Simulation summary

Mg2CdZnO4 (P3m1), Cl substituting for O (next to 1 Mg and 3 Zn), 25% Cl by LDA (remark: doubtful) => net spin magnetisation per cell 0.128 Bohr magnetons, largest local magnetic moment (spin contribution) 0.054 Bohr magnetons
hexagonal delafossite ScCuO<sub>2</sub>, (11-20)-oriented surface, 8.1 Å film by PBE => electron affinity χ 2.08 eV